Simulation summary

* Sc2GeSe (No. 166), strained +2.25% in shear between [0001] and [1-100]: HISS electronic DOS in a window of about ±0.2 eV centered on the Fermi energy 0.093 states/eV per atom, E(ε) − E(0) 2.111 meV/atom, shear stress 1.450 GPa
* WSi5C6 (No. 156): vdW-DF3-opt1 formation energy -0.1 eV/atom